Calculated properties

CH3NCCH2 adsorbed on Ru/Si-terminated CsCl-type RuSi(110) by detailed balance with unit sticking on r2SCAN+rVV10//rev-vdW-DF2 (remark: the same calculation in rev-vdW-DF2 missed its lab check on binding energies) => log10(k_des/s⁻¹) at 200 °C -2.1, log10(k_des/s⁻¹) at 300 °C 1.6, log10(k_des/s⁻¹) at 400 °C 4.2
AlH3(N(CH3)3) adsorbed on Al-terminated θ-CuAl2(001) by detailed balance with unit sticking on RPBE//rev-vdW-DF2 (remark: the same calculation in rev-vdW-DF2 missed its lab check on binding energies) => log10(k_des/s⁻¹) at 200 °C 7.4, log10(k_des/s⁻¹) at 300 °C 9.2, log10(k_des/s⁻¹) at 400 °C 10.4
I2/CoSi2(111) (Si-terminated) by detailed balance with unit sticking on optB88-vdW//rev-vdW-DF2 (remark: the same calculation in rev-vdW-DF2 missed its lab check on binding energies; some starts fell apart, so it may be short-lived) => log10(k_des/s⁻¹) at 200 °C 4.0, log10(k_des/s⁻¹) at 300 °C 5.9, log10(k_des/s⁻¹) at 400 °C 7.3
AlH2F* on W(110) by detailed balance with unit sticking on RPBE//rev-vdW-DF2 (remark: the same calculation in rev-vdW-DF2 missed its lab check on binding energies; some starts fell apart, so it may be short-lived) => log10(k_des/s⁻¹) at 200 °C -13.3, log10(k_des/s⁻¹) at 300 °C -8.1, log10(k_des/s⁻¹) at 400 °C -4.5
AlBr2I* on Al/Sc-terminated Al3Sc(111) by detailed balance with unit sticking on RPBE//rev-vdW-DF2 (remark: the same calculation in rev-vdW-DF2 missed its lab check on binding energies; some starts fell apart, so it may be short-lived) => log10(k_des/s⁻¹) at 200 °C 4.8, log10(k_des/s⁻¹) at 300 °C 6.9, log10(k_des/s⁻¹) at 400 °C 8.3
BH2N(C(CH3)(NCH3))(CH3)(ad) on the ruthenium (0001) crystal face by detailed balance with unit sticking on r2SCAN+rVV10//rev-vdW-DF2 (remark: the same calculation in rev-vdW-DF2 missed its lab check on binding energies) => log10(k_des/s⁻¹) at 200 °C -22.1, log10(k_des/s⁻¹) at 300 °C -14.6, log10(k_des/s⁻¹) at 400 °C -9.4
SiH4 on Si-terminated C54-TiSi2(111) by detailed balance with unit sticking on rev-vdW-DF2 (remark: this method missed its lab check on binding energies; a pose with a barely broken bond is lower; some starts fell apart, so it may be short-lived) => log10(k_des/s⁻¹) at 200 °C 11.7, log10(k_des/s⁻¹) at 300 °C 11.9, log10(k_des/s⁻¹) at 400 °C 12.0
SiF3CH3/NiSi2(111) (Si-terminated) by detailed balance with unit sticking on rev-vdW-DF2 (remark: this method missed its lab check on binding energies) => log10(k_des/s⁻¹) at 200 °C 13.1, log10(k_des/s⁻¹) at 300 °C 13.4, log10(k_des/s⁻¹) at 400 °C 13.6
SiH2F2* on Ir(211) by detailed balance with unit sticking on r2SCAN+rVV10//rev-vdW-DF2 (remark: the same calculation in rev-vdW-DF2 missed its lab check on binding energies; some starts fell apart, so it may be short-lived) => log10(k_des/s⁻¹) at 200 °C 10.8, log10(k_des/s⁻¹) at 300 °C 11.4, log10(k_des/s⁻¹) at 400 °C 11.8
MoOF4* on Mo(111) by detailed balance with unit sticking on optB88-vdW//rev-vdW-DF2 (remark: the same calculation in rev-vdW-DF2 missed its lab check on binding energies; some starts fell apart, so it may be short-lived) => log10(k_des/s⁻¹) at 200 °C -31.9, log10(k_des/s⁻¹) at 300 °C -23.2, log10(k_des/s⁻¹) at 400 °C -17.2
CH3NH2* on Co/Si-terminated CoSi(100) by detailed balance with unit sticking on rev-vdW-DF2 (remark: this method missed its lab check on binding energies) => log10(k_des/s⁻¹) at 200 °C 2.4, log10(k_des/s⁻¹) at 300 °C 4.9, log10(k_des/s⁻¹) at 400 °C 6.6
TiF3/Al3Ti(110) (Al-terminated) by detailed balance with unit sticking on r2SCAN+rVV10//rev-vdW-DF2 (remark: the same calculation in rev-vdW-DF2 missed its lab check on binding energies; may include the slab's own magnetism) => log10(k_des/s⁻¹) at 200 °C -10.6, log10(k_des/s⁻¹) at 300 °C -5.6, log10(k_des/s⁻¹) at 400 °C -2.1
CH3CHCH2 on Ni-terminated δ-Ni2Si(100), axes b < a < c by detailed balance with unit sticking on r2SCAN+rVV10//rev-vdW-DF2 (remark: the same calculation in rev-vdW-DF2 missed its lab check on binding energies) => log10(k_des/s⁻¹) at 200 °C 1.2, log10(k_des/s⁻¹) at 300 °C 3.9, log10(k_des/s⁻¹) at 400 °C 5.8
TaI5/Al3Ta(110) (Al-terminated) by detailed balance with unit sticking on rev-vdW-DF2 (remark: this method missed its lab check on binding energies; some starts fell apart, so it may be short-lived) => log10(k_des/s⁻¹) at 200 °C -10.0, log10(k_des/s⁻¹) at 300 °C -5.3, log10(k_des/s⁻¹) at 400 °C -1.9
adsorbed CH2NH on Ni–Si-terminated NiSi(010) (lattice constants ordered b < a < c) by detailed balance with unit sticking on r2SCAN+rVV10//rev-vdW-DF2 (remark: the same calculation in rev-vdW-DF2 missed its lab check on binding energies) => log10(k_des/s⁻¹) at 200 °C -11.7, log10(k_des/s⁻¹) at 300 °C -6.6, log10(k_des/s⁻¹) at 400 °C -3.0
CH2CCHCCH* on Al/Ni-terminated NiAl(110) by detailed balance with unit sticking on optB88-vdW//rev-vdW-DF2 (remark: the same calculation in rev-vdW-DF2 missed its lab check on binding energies) => log10(k_des/s⁻¹) at 200 °C -9.3, log10(k_des/s⁻¹) at 300 °C -4.2, log10(k_des/s⁻¹) at 400 °C -0.6